First-principles data

Q: What does hybrid DFT (HSE06) give for tetragonal Zn4CuNi2 (space group I4/mmm, #139)?
A: The DOS within ~0.2 eV of EF is 0.262 states/eV per atom, the elastic stiffness coefficient c11 is 111.1 GPa, the elastic stiffness coefficient c12 is 123.5 GPa, the elastic stiffness coefficient c13 is 103.6 GPa, the elastic stiffness coefficient c33 is 148.6 GPa and the elastic stiffness coefficient c44 is 70.43 GPa.

Task: estimate the N12 result for monoclinic Sc4SbTe4 (space group C2/m, #12) (-2% uniaxial strain along [001]).
Answer: DOS within ~0.2 eV of EF 0.321 states/eV per atom, strain energy 2.088 meV per atom and σ (uniaxial, tension positive) -1.225 GPa

Task: estimate the MS-PBEl result for tetragonal Pd3Sc2Mg (space group P4/mmm, #123) (at 5 GPa) (remark: doubtful).
Answer: DOS within ~0.2 eV of EF 0.456 states/eV per atom

Task: estimate the hybrid DFT (HSE06) result for monoclinic Al2CuTa3 (space group Pm, #6).
Answer: DOS within ~0.2 eV of EF 0.430 states/eV per atom